CdSr₃F₈ (C2/m) by GGA-PBEsol => mean distance from the Cd site to its 8 nearest neighbours 2.388 Å